Computed values

[r²SCAN+rVV10] RaSrMg2S4 (Cm): energy above the convex hull of competing phases = 59 meV atom⁻¹
[r²SCAN+rVV10] Li₂HgSeI₂ (Cmc2₁) (remark: without LO-TO splitting): highest phonon wavenumber at q = 0 (without LO–TO splitting) = 325 1/cm
[PBEsol, Reuss's bound at 300 K] CeOs4P12 (Im-3): BR (300 K, PBEsol) = 185.9 GPa; vs measured: bulk modulus = 150 GPa (filled skutterudite, LaFe4P12 type, x-ray diffraction)
[DFT-HSE06] CaGaTeBr₃ (P3m1): computed Eg (direct) = 2.69 eV
[DFT-r2SCAN] metaarsenous acid (Pc): E_f = -1.15 eV atom⁻¹
[DFT-r2SCAN] SrSmCoO4 (I4mm): average volume per atom = 12.2 Å³ per atom
[r²SCAN+rVV10 with independent particles and r²SCAN+rVV10's gap, where absorption reaches 1 per μm] ordered Cs₁.₅Rb₀.₅O (R3̄m) (remark: by direct transitions alone, 0.64 eV above the indirect gap): photon energy at which the absorption coefficient reaches 1 μm⁻¹ = 1.93 eV
[DFT-r2SCAN] LuPd2Cd (Fm-3m): mean absorption cross section per unit volume of a small sphere in water at wavelengths from 700 to 1350 nm = 2.6 μm² per μm³, mean absorption cross section per unit volume of a small sphere in water at wavelengths from 400 to 700 nm = 36.7 μm² per μm³
[a calculation of effective masses (r²SCAN on HSE06's structure, without spin-orbit coupling)] Sr₂HgWO₆ (Fm3̄m): minimum eigenvalue of the hole effective-mass tensor = 0.60 m_0, largest principal effective mass of holes = 0.60 m_0, VB1–VB2 splitting at the VBM = 0.00 eV, smallest splitting between the lowest and next conduction bands near the conduction band minimum = 0.04 eV, minimum splitting between the top two valence bands near the VBM = 0.00 eV
[DFT-r2SCAN] cesium hexafluorozirconate (P3̄m1): ρ = 4.43 g cm⁻³, energy above the convex hull of competing phases = -36 meV atom⁻¹, atomization energy per atom = 5.06 eV atom⁻¹
[anisotropic Eliashberg theory in r²SCAN] Mg₃GeN (Pm3̄m): anisotropic Eliashberg Tc (r2SCAN) = 3.2 K
[DFT-r2SCAN] calcium metaphosphate (C2/c): energy above the convex hull of competing phases = 14 meV atom⁻¹
[DFT-r2SCAN] LiCdGa4 (P-6m2): average volume per atom = 18.6 Å³ per atom
[GW (G₀W₀@r²SCAN)] Hg₂Br (C2/m), start: r²SCAN: computed E_gap = 0.81 eV
[the Bethe-Salpeter equation (on r²SCAN's bands)] CsScW₂O₈ (P3̄m1): first bright exciton's total oscillator strength = 0.19 per nm³, energy of the lowest singlet exciton relative to the lowest triplet = 427.7 meV, BSE binding energy of the lowest singlet exciton = 1.969 eV, energy separation from S1 to the first bright excitonic state = 177 meV
[phonons alone in r²SCAN, at 300 K] LaIrAs (I4₁md): electronic mean free path ℓ at room temperature calculated with r²SCAN = 2.1 nm
[DFT-r2SCAN] sodium azide (P4/mbm): E_f = -0.07 eV atom⁻¹; vs measured: NaN3 (R-3m): formation enthalpy = 22 kJ/mol, or 0.057 eV/atom (298 K)
[r²SCAN+rVV10] CsBiS₂ (R3̄m): ρ = 5.60 g cm⁻³, energy above the convex hull of competing phases = -27 meV atom⁻¹, atomization energy per atom = 3.30 eV atom⁻¹
[r²SCAN+rVV10] Ca₂PdH₅ (Immm): ρ = 3.66 g cm⁻³, energy above the convex hull of competing phases = 11 meV atom⁻¹, atomization energy per atom = 3.19 eV atom⁻¹, DOS(EF) = 0.08 per eV per atom
[r²SCAN, of the electrons alone, at long wavelengths] calcium hexafluorotitanate (Fm3̄m): refractive index = 1.430, birefringence magnitude = 0.000
[PBEsol, harmonic] Zn₂AlSbN₄ (I4̄), element: Sb: Sb RMS thermal displacement per Cartesian direction at 298 K from PBEsol = 0.060 angstrom
[DFT-r2SCAN] NaEr₂Hg₆ (P6/mmm): E_f = -0.38 eV atom⁻¹
[DFT-r2SCAN] antiperovskite Sc₃SnC: lowest plasma energy ħω_p over all polarisations = 3.01 eV, α_sol (flat surface) = 55 %, −Re(ε)/Im(ε) at a wavelength of 633 nm = 0.00, optical reflectance for 633 nm light = 47 %, light transmittance τv of a layer of thickness 10 nm under daylight illumination = 27 %, polarization-dependent reflectance difference (633 nm) = 0 points
[r²SCAN+rVV10] CsRb₂I₆Br (Cm): total magnetic moment per atom = 0.00 μ_B/atom
[DFT-r2SCAN] K2UGeO6 (P42/m): high-frequency dielectric constant = 3.28
[DFT-r2SCAN] La₂AlSiH₃ (Pm): total magnetic moment per atom = 0.00 μ_B/atom
[the Bethe-Salpeter equation (on r²SCAN's bands)] LiLa₂O₂(PO₄) (P2/c), gap: HSE06: BSE binding energy of the lowest singlet exciton = 1.051 eV, energy separation from S1 to the first bright excitonic state = 119 meV, energy difference ΔE between the first non-dark singlet state and the lowest singlet state = 119 meV, first bright exciton's total oscillator strength = 0.28 per nm³, lowest bright exciton oscillator strength for optimally polarised light = 0.4 per nm³, energy of the lowest singlet exciton relative to the lowest triplet = 99.3 meV
[r²SCAN+rVV10] Tl₄BaI₆ (P4/mnc): shear modulus = 5.8 GPa, elastic modulus = 15.4 GPa
[DFT-r2SCAN] aluminium oxyfluoride (Pmn2₁): total magnetic moment per atom = 0.00 μ_B/atom
[DFT-HSE06] Pb₂IBr₂Cl (Pmn2₁): computed E_gap = 3.53 eV
[r²SCAN+rVV10] Cs2LiInBi2 (Ibam): E_f = -0.58 eV atom⁻¹
[r²SCAN+rVV10] RbAg₃TeSe (C2/m): largest principal effective mass of holes = 8.08 m_0, VB1–VB2 splitting at the VBM = 0.32 eV, smallest splitting between the lowest and next conduction bands near the conduction band minimum = 1.03 eV, minimum splitting between the top two valence bands near the VBM = 0.10 eV, max(⟨me*⟩, ⟨mh*⟩) = 0.66 m_0, electron–hole directional contrast = 11.9